DFT results

F-doped Σ17(530)[001] symmetric tilt grain boundary in bcc W, taking the place of tungsten atoms, 1.14 solute atoms per square nanometre
functional: PBEsol + Landauer transport
remark: the same calculation in r2SCAN missed its lab check on pure metals' clean boundaries; may not be converged
ΔRA relative to the clean boundary: -0.1 fΩ m²
resistance-area product: 1.29 fΩ m²
1 − T̄ (T̄ = mean electron transmission probability): 54.4 %
ballistic Landauer conductance per unit area: 0.4205 ×10¹⁵ S/m²

C at the Σ5(001) twist GB in fcc Ir, interstitially segregated, 1.35 solute atoms per square nanometre
functional: r²SCAN + Landauer transport
remark: this method missed its lab check on pure metals' clean boundaries; may not be converged
ΔRA relative to the clean boundary: 0.001 fΩ m²
resistance-area product: 0.605 fΩ m²
1 − T̄ (T̄ = mean electron transmission probability): 55.1 %
ballistic Landauer conductance per unit area: 0.9108 ×10¹⁵ S/m²

Mg substituting for Sc at the Σ5 (310)[001] symmetric tilt grain boundary in L12 Al3Sc, 1.89 solute atoms per nm²
functional: PBEsol + Landauer transport
remark: the same calculation in r2SCAN missed its lab check on pure metals' clean boundaries; may not be converged
ΔRA relative to the clean boundary: -0.090 fΩ m²
resistance-area product: 1.67 fΩ m²
1 − T̄ (T̄ = mean electron transmission probability): 49.3 %
ballistic Landauer conductance per unit area: 0.2947 ×10¹⁵ S/m²

Ag at the interface of a Σ13 (431)[-111] symmetric tilt bicrystal of fcc Cu, taking the place of copper atoms, 1.02 solute atoms per square nanometre
functional: PBEsol + Landauer transport
remark: the same calculation in r2SCAN missed its lab check on pure metals' clean boundaries; may not be converged
ΔRA relative to the clean boundary: 0.008 fΩ m²
resistance-area product: 0.149 fΩ m²
1 − T̄ (T̄ = mean electron transmission probability): 14.7 %
ballistic Landauer conductance per unit area: 0.9873 ×10¹⁵ S/m²

Sc at the Σ3 (112)[1-10] CTB in BCC Mo, taking the place of molybdenum atoms, 2.74 solute atoms per square nanometre
functional: r²SCAN + Landauer transport
remark: this method missed its lab check on pure metals' clean boundaries; the solute hardly binds there; the solute's site lies off the boundary plane; may not be converged
ΔRA relative to the clean boundary: 0.176 fΩ m²
resistance-area product: 0.836 fΩ m²
1 − T̄ (T̄ = mean electron transmission probability): 50.1 %
ballistic Landauer conductance per unit area: 0.5986 ×10¹⁵ S/m²

Mg substituting for Al at the Σ5 (310)[001] symmetric tilt grain boundary in θ-CuAl2, 1.1 solute atoms/nm²
functional: LAK + Landauer transport
remark: the same calculation in r2SCAN missed its lab check on pure metals' clean boundaries; may include another fault beside the boundary; may not be converged
ΔRA relative to the clean boundary: 0.032 fΩ m²
resistance-area product: 0.556 fΩ m²
1 − T̄ (T̄ = mean electron transmission probability): 33.6 %
ballistic Landauer conductance per unit area: 0.6039 ×10¹⁵ S/m²

hcp Ru (10-13)[1-210] symmetrical tilt grain boundary containing Mg, taking the place of ruthenium atoms, 2.25 solute atoms per square nanometre
functional: LAK + Landauer transport
remark: the same calculation in r2SCAN missed its lab check on pure metals' clean boundaries; may not be converged
ΔRA relative to the clean boundary: 0.194 fΩ m²
resistance-area product: 0.513 fΩ m²
1 − T̄ (T̄ = mean electron transmission probability): 47.5 %
ballistic Landauer conductance per unit area: 0.9265 ×10¹⁵ S/m²

Cu at the Σ11 (113)[1-10] symmetric tilt grain boundary in fcc Al, substituting for Al, 2.52 solute atoms per nm²
functional: r²SCAN + Landauer transport
remark: this method missed its lab check on pure metals' clean boundaries; may not be converged
ΔRA relative to the clean boundary: 0.048 fΩ m²
resistance-area product: 0.394 fΩ m²
1 − T̄ (T̄ = mean electron transmission probability): 36.2 %
ballistic Landauer conductance per unit area: 0.9176 ×10¹⁵ S/m²

Ag at the Σ5 (001) twist grain boundary in fcc Rh, substituting for Rh, 1.38 solute atoms per nm²
functional: r²SCAN + Landauer transport
remark: this method missed its lab check on pure metals' clean boundaries; may not be converged
ΔRA relative to the clean boundary: 0.041 fΩ m²
resistance-area product: 0.439 fΩ m²
1 − T̄ (T̄ = mean electron transmission probability): 51.1 %
ballistic Landauer conductance per unit area: 1.164 ×10¹⁵ S/m²

substitutional Mn (on Si) at the (113) twin interface in Strukturbericht C54 TiSi2, coverage of 2.79 solute atoms per nm², with c the longest axis and a the shortest
functional: PBEsol + Landauer transport
remark: the same calculation in r2SCAN missed its lab check on pure metals' clean boundaries; the solute changed the boundary's structure; may not be converged
ΔRA relative to the clean boundary: 0.28 fΩ m²
resistance-area product: 1.94 fΩ m²
1 − T̄ (T̄ = mean electron transmission probability): 53.8 %
ballistic Landauer conductance per unit area: 0.2771 ×10¹⁵ S/m²